DFT results

tetragonal BiAgSr2 [No. 123] (initial space group P4/mmm, form 2) was studied in PET-OMAD-S (machine-learned potential), where its relative energy E_rel vs. the P4/mmm (form 1) polymorph equals -51.74 meV/atom.

RhPdIn2 [P4/mmm] (started as P4/mmm (form 2)) was studied in LDA (VWN) (remark: doubtful: it includes the strain energy of another functional's geometry), where its relative energy E_rel vs. the P4/mmm (form 1) polymorph equals -3.75 meV/atom.

Within DFT (PBEsol), double perovskite strontium aluminum tantalate [No. 225] is found to have a relative energy E_rel vs. the P4/mmm (form 1) polymorph of -45.46 meV/atom.